{"compound": "Y4AuAl3", "space_group": "#123", "system": "(110)-oriented surface, 12.6 Å slab", "method": "rev-vdW-DF2", "work function Φ [eV]": 3.83}
{"compound": "Pt8Al", "system": "(100) surface slab, thickness ≈ 8 Å, indexed as {110} in the underlying cubic cell", "method": "r2SCAN", "work function Φ [eV]": 5.22}